According to DFT (r2SCAN), tetragonal VFePtPd (space group I-4m2) (remark: doubtful) has a volume of 14.1 Å³ per atom.
According to MACE-MPA-0 (machine-learned potential), rhombohedral Sc6YBiO12 (space group R-3) has an elastic modulus C44 of 67.37 GPa, a Poisson's ratio (Hill) of 0.318, an aggregate compressional wave velocity V_P of 6.798 km/s, a shear sound speed (polycrystalline) of 3.511 km/s and a Debye characteristic temperature from elastic data of 493.4 K.
At the SCAN+rVV10 level, tetragonal Sr2InO3Cl (space group P4/nmm) shows a ΔH_f of -2.66 eV per atom.
According to r2SCAN+SOC, tetragonal Sc4Nb4Sn3Ge (space group I4mm) has a volume of 21.0 Å³ per atom.
At the rVV10 level, triclinic CuAgTe4O10 (space group P-1) shows a G_H of 24.20 GPa, a VRH Young's modulus of 61.64 GPa, a largest local spin magnetic moment μ_spin of 0.503 μB and a Poisson's ratio (Hill) of 0.274.
According to SCAN+rVV10, Ga6PAs5 (space group P-4m2) has a calculated direct band gap of 0.881 eV.
At the PET-OMAD-S (machine-learned potential) level, In2Ga2As3Sb (space group P3m1) (-1.6% uniaxial strain along [1-100]) (remark: without LO-TO splitting) shows a maximum zone-center phonon frequency (no LO-TO splitting) of 242 cm-1.
According to DFT (LDA), orthorhombic ZrAsSe (space group Immm) has a lowest Γ-point phonon frequency excluding acoustic modes (imaginary reported as negative) of 109.1 cm-1.
According to MACE-MPA-0 (machine-learned potential), orthorhombic Hf2Mo (space group Cmcm) (uniaxial [010] strain of +2%) has a lowest Γ-point phonon frequency excluding acoustic modes (imaginary reported as negative) of 73.67 cm-1.
At the DFT-PBEsol level, monoclinic SrGaTaSe5 (space group C2/c) shows a ΔH_f of -0.90 eV per atom.
According to DFT-PBEsol, CsSrH2F (space group P4/mmm) has a lowest Γ-point phonon frequency excluding acoustic modes (imaginary reported as negative) of 34.22 cm-1, a mean electronic dielectric constant ε_∞ of 3.038, a polarization-averaged long-wavelength refractive index of 1.743 and a double refraction (n_e − n_o) of -0.016.
According to hybrid DFT (HSE06), Ti2RuZn (space group P4/mmm) has a volume of 14.8 Å³ per atom.